- low-cristobalite SiO2(101) carrying 4.9 single silanol (≡Si–OH) sites per nm², etch step (*O)SiF3 + CH3F(g) → *OCH3 + SiF4(g) (CH3F breaking the last Si-O back bond; once the site has reacted with 2 HF), lateral cell size: 1.63 nm²: HSE06-D3(BJ)//r2SCAN+rVV10 with a ωB97M-V cluster correction (remark: not checked against measurements) ΔE_ads prior to reaction (< 0 when bound) -0.35 eV, reaction energy from separated reactants to separated products -0.13 eV, ΔE (separated reactants → adsorbed products) -0.21 eV, desorption energy of the gas-phase product 0.08 eV
- Si(100) (2×1) surface with two H per dimer, one on each dimer atom, reaction Si-H* + Ti(NMe2)4 → Si-Ti(NMe2)3* + HNMe2 (ligand exchange on a hydrogen-ended surface), 1.18 nm² simulation cell: r2SCAN+rVV10 (remark: not checked against measurements) adsorption energy of the reactant before it reacts (negative values mean binding) -0.63 eV, reaction energy from separated reactants to separated products -0.09 eV, ΔE_rxn from the separated reactants to the adsorbed products, prior to desorption -0.33 eV, desorption energy of the gaseous product 0.24 eV